crystal; symmetry; system; theory; remark; result
Ru(0001) with 0.25 ML of O in hcp hollows, (2×2); -; "band of the skeletal bend at C bonded to three C, Pt and Ru (mixed with the C-C stretch of CH2 bonded to C and Ru; rock of CH2 bonded to C and Ru; the highest in wavenumber of 4 such; one mode per cell) at the reacting site after the step Pt(MeCp)Me3 → C9H15Pt* + H* (Pt(MeCp)Me3 dissociates at a C-H bond of the ring's methyl), 1.0 nm² cell"; PBEsol; "not checked against measurements; the product may have lower forms"; out-of-plane IR intensity per cell 2.2 km/mol
Co at the coincidence interface between Mo(110) and bilayer graphene; -; one solute atom per 1.12 nm², matched at 16:22 surface cells, rotated by 6.2°, graphene strained by -0.1% and -2.6%; rev-vdW-DF2; "the same calculation in r2SCAN missed its lab check; an idealized interface, with no sites tried inside the graphene"; Rice-Wang strengthening energy per solute atom (negative if embrittling) with the solute on the graphene fracture surface 4.16 eV
one O atom on free-standing monolayer h-BN with a four-atom hole (one N and its three neighbours); -; -; HSE06-D3(BJ) on r2SCAN+rVV10 geometries; "r2SCAN+rVV10 missed the one such barrier measured; bonds of the sheet break open; only between two bound sites, not for getting free; leaving the opening costs more; partly strain, at r2SCAN+rVV10's lattice constant; this method shows no barrier at that structure"; barrier to pass through the sheet from its deepest site -0.23 eV
the reaction SiH3CH3* → SiH2CH3* + H* on Co/Si-terminated CoSi(100) precovered with 0.6 iPr-dad per nm²; -; 1.56 nm² cell, iPr-dad: 1,4-diisopropyl-1,4-diazabutadiene; optB88-vdW//rev-vdW-DF2; "not checked against measurements; an adsorbed state may be short-lived; it may split as it lands"; ΔE of reaction with adsorbates at infinite separation -0.42 eV
a P vacancy with added H near the interface of Al2O3 on In-terminated InP(001); -; 2.0 Å into the InP from interface 1, the upper cation-terminated (001) face of InP against Al2O3; HSE06; "one site in one model; includes a wider rearrangement of the stack; the passivant doesn't stay bonded at the defect; its depth differs with its charge; not checked against measurements"; ΔE_rxn for passivation at EF = (EC + EV)/2 of InP (molecular H2 reservoir, negative = exothermic) 0.21 eV
glassy MgSiO3; -; reaction Mg-O + H2 → Mg-H + H-O of one molecule with one Mg-O bond, at one 1.99 Å bond picked as typical, with the attacked Mg bonded to 5 O, and the leaving O to 1 Si and 2 Mg at angles of 121° and 145° to the bond, at the transition state; r2SCAN+rVV10; "a learned potential made the glass; other bonds change too; the attacked bond doesn't fully break; a higher saddle may lie on the way"; "net charge on the attacked Mg by Bader partitioning 1.68 e; net atomic charge of the leaving O from Bader analysis -1.52 e; QTAIM charge of the molecule's attacking H atom -0.70 e; net atomic charge of the transferred H from Bader analysis 0.62 e"
amorphous oxide with a metal composition of In:Ga:Zn = 3:2:1; -; "O atom (bonded to 3 In and 1 Zn; 3.44 Å from the defect) at interstitial H (charge +1; as a hydroxyl; nearest metals Zn at 2.4 Å, In at 2.6 Å, Zn at 2.8 Å, Ga at 3.2 Å and Ga at 3.4 Å)"; r2SCAN; "not checked against measurements; a learned potential made the glass; without the cell's charged background, about 0.2 eV higher per unit of positive charge; with the core hole its sign may differ"; "ΔEB(O 1s, initial state) with respect to the pristine-film O average -0.15 eV; initial-state O 1s core-level binding energy shift relative to the same atom in the defect-free structure -0.08 eV"
a 2-atom Sb cluster on monolayer 1T-HfS2; -; lowest flat-lying form; r2SCAN+rVV10; -; "shortest intracluster Sb–Sb distance 2.49 Å; shortest distance to a surface S atom 3.48 Å; net Bader charge of the cluster 0.11 e; net Hirshfeld spin moment of the cluster 0.0 μ_B; cluster adhesion energy referenced to the unrelaxed gas-phase cluster in its supported shape (positive means bound) 0.33 eV"
InSb (F-43m) with Ge replacing 3.12% of the Sb atoms (4.5×10²⁰ cm⁻³); -; periodic array of neutral dopants, at the undoped r2SCAN+rVV10 lattice, no spin-orbit coupling; r2SCAN; not checked against measurements; "VBM shift upon doping, with host-core alignment 0.053 eV; valence-band-edge spectral weight after doping 99 %; Ge share of the VB edge 2.5 %; dopant-induced CB edge shift (host-core reference) 0.022 eV; Bloch character retained by the conduction band edge 100 %; fraction of the conduction band edge state on germanium 1.6 %"
Ce-doped o-ZrO2 (Pca2₁) at 12.5% of the cation sites, with the dopants layered in successive adjacent cation planes perpendicular to a; -; stress-free, Zr28Ce4O64 cell; r2SCAN+rVV10; not checked against measurements; "arithmetic mean of the Voigt and Reuss bulk moduli 200 GPa; polycrystalline shear modulus in the Hill approximation 100 GPa"
bond-breaking step CF3C(O)O* → CF2C(O)O* + F* on fluorine-precovered iridium (111), 7.8 F nm⁻²; -; 1.03 nm² cell; optB88-vdW//rev-vdW-DF2; the same calculation in rev-vdW-DF2 missed its lab check on clean surfaces' barriers; "forward activation barrier from the adsorbed reactant 1.29 eV; reverse reaction barrier with respect to separately adsorbed products 0.33 eV; ΔΔE_TS (covered − clean, each vs. gas phase) -0.33 eV"
the aqueous cleavage of the Si-O bond of Si(OH)F2-OH by water (helped by H3PO4); -; 3 further explicit waters, etchant at 1 mol/L, associative path; ωB97M-V/SMD//B3LYP-D4; "this method missed its lab check; a structure keeps a stray imaginary mode"; "Gibbs free energy of the reactant complex relative to the separated reactants at 25 °C 10.7 kJ mol⁻¹; ΔG of the second intermediate vs. separated reactants (adduct, 25 °C) 36.6 kJ mol⁻¹"
a-InZnO (In:Zn = 1:1); -; "O atom (bonded to 2 In and 2 Zn; to 1 In and 3 Zn without the defect; 2.38 Å from the defect) at interstitial H (charge -1; as H on metal; nearest metals Zn at 1.6 Å, In at 2.0 Å, Zn at 2.4 Å, Zn at 2.7 Å and Zn at 3.1 Å)"; r2SCAN; "such values missed their lab check; a learned potential made the glass; usually not the lowest form at this charge; includes a lasting rearrangement of the glass"; "C_Q (e²qQ/h) of ¹⁷O -2.47 MHz; electric field gradient asymmetry parameter 0.40"
wurtzite AlN; P63mc; Li on Al's site next to O on N's site, charge +1, spin 1, about Cs symmetry, nucleus: N with 4 Al at 1.88 to 1.90 Å, 2.93 Å from the atom with the most spin, mean of 2 alike; HSE06; -; l = 1 component of the spin population in the atom's PAW sphere 0.030 electrons
orthorhombic Hf0.5Zr0.5O2 sandwiched between W(001) electrodes with 6.0 additional O atoms/nm²; -; "W atom (bonded to 1 H at 1.84 Å and 11 W at 2.67 to 3.19 Å; bonded to the added H; 3.2 Å into the electrode from the electrode's outer plane that the polarization points away from) at interstitial H (3.1 Å into the electrode from the electrode's outer plane that the polarization points away from) in a stack"; LAK ΔSCF on r2SCAN geometries; "atoms' shifts narrowly missed their lab check; one small model of the interface; the stack has a lower, rebuilt form"; W 4f BE shift vs. the same atom without the defect 0.09 eV
amorphous oxide with a metal composition of In:Ga:Zn = 3:1:1; -; "Ga atom (with a share of the trapped electrons; neighbours O at 1.92, 1.94 and 2.04 Å; nearest metal In at 2.76 Å; 1.43 Å from the defect) at an O vacancy with one H 2.8 Å away (charge -1; as H on metal; the missing O was bonded to 3 In and 1 Ga; the metals nearest to the vacant site are Ga at 1.4 Å, In at 2.0 Å, In at 2.5 Å, In at 3.6 Å and Ga at 3.9 Å)"; HSE06 on r2SCAN geometries; "such values missed their lab check; a learned potential made the glass; metals trap two of the electrons, and in HSE06 such forms are almost never as stable as charge +1; the sign means little, as η is near 1"; "⁷¹Ga quadrupolar coupling constant C_Q 24.5 MHz; electric field gradient asymmetry parameter 0.88"